Calculated properties

intermetallic CoAl [Pm-3m, #221], compression ∥ [100], all other σ_ij = 0
functional: RPBE
true stress in compression at 0.8% strain: 1.69 GPa
true stress in compression at 2% strain: 4.74 GPa
true stress in compression at 4% strain: 10.5 GPa
true stress in compression at 6% strain: 17.3 GPa

gallium antimonide (GaSb) [F-43m, #216], compression ∥ [110], all other σ_ij = 0
functional: GGA-PBEsol
true stress in compression at 0.8% strain: 0.67 GPa
true stress in compression at 2% strain: 1.73 GPa
true stress in compression at 4% strain: 3.60 GPa
true stress in compression at 6% strain: 5.58 GPa
true stress in compression at 8% strain: 7.70 GPa
true stress in compression at 10% strain: 9.94 GPa

gallium oxide (Ga2O3) [C2/m, #12], β-Ga2O3 structure, b < c < a, β = 104°, uniaxial compression along [001], all other stress components relaxed
functional: GGA-PBEsol
true stress in compression at 0.8% strain: 1.71 GPa
true stress in compression at 2% strain: 4.38 GPa
true stress in compression at 4% strain: 8.79 GPa
true stress in compression at 6% strain: 13.4 GPa
true stress in compression at 8% strain: 18.1 GPa
true stress in compression at 10% strain: 23.3 GPa

intermetallic Al3Sc [Pm-3m, #221], L1_2 ordered cubic structure, compression along [110] under uniaxial stress (other components relaxed)
functional: r²SCAN
true stress in compression at 12% strain: 39.7 GPa
true stress in compression at 14% strain: 50.5 GPa
true stress in compression at 16% strain: 63.7 GPa